| compound | case | theory | remark | result |
|---|---|---|---|---|
| a-SiO2 (4.1 OH/nm²) | C atom (in C12H34N4Zr; bonded to 3 H and N; one of 4 alike) of reacted Zr(NEtMe)4 (turned into C12H34N4Zr (with H2 from the slab, on O)), coverage 0.69 × 10¹⁴ cm⁻² | PBEsol ΔSCF on r2SCAN+rVV10 geometries | not checked against measurements; one small patch, and a learned potential made the glass; the surface is metastable, as it has a lower form; other products may be lower | core-level C 1s binding-energy shift (relative to C bonded to 3 H and N in gaseous Zr(NEtMe)4, a mean over 4 such atoms) 0.67 eV |
| clean Si(100)-p(2×2) surface with asymmetric dimers | C atom (in C12H29N3Ta; bonded to 2 H, N and C; one of 4 alike) of reacted Ta(NtBu)(NEt2)3 (split into C12H29N3Ta (on Si) and C4H10N (on Si)), coverage 0.42 × 10¹⁴ cm⁻² | HSE06 ΔSCF on r2SCAN+rVV10 geometries | not checked against measurements; other products may be lower | core-level C 1s binding-energy shift (relative to C bonded to 2 H, N and C in gaseous Ta(NtBu)(NEt2)3, a mean over 6 such atoms) 0.58 eV |
| amorphous HfO2 with 6.7 OH per nm² | C atom (bonded to 3 H and N) of intact adsorbed HNEtMe, coverage 0.84 per nm² | PBEsol ΔSCF on r2SCAN+rVV10 geometries | not checked against measurements; one small patch, and a learned potential made the glass | core-level C 1s binding-energy shift (relative to C bonded to 3 H and N in gaseous HNEtMe) -0.98 eV |
| surface-hydroxylated (0001) α-Al2O3 (areal density of bridging OH = 15.3 nm⁻²) | C atom (bonded to H and 2 C; one of 6 alike) of intact adsorbed Mg(EtCp)2, coverage 0.73 × 10¹⁴ cm⁻² | HSE06 ΔSCF on r2SCAN+rVV10 geometries | not checked against measurements; partly dissociated, with a bond stretched by over 18% | core-level C 1s binding-energy shift (relative to C bonded to H, 2 C and Mg in gaseous Mg(EtCp)2, a mean over 6 such atoms) -2.97 eV |
| clean Mo(110) | C atom (bonded to 3 C, and to Mo of the surface) of intact adsorbed Ru(EtCp)2, coverage 0.89 × 10¹⁴ cm⁻² | PBEsol ΔSCF on r2SCAN+rVV10 geometries | not checked against measurements; partly dissociated, with a bond stretched by over 18% | core-level C 1s binding-energy shift (relative to C bonded to 3 C and Ru in gaseous Ru(EtCp)2, after adding the adsorbate-free surface's work function) -0.68 eV |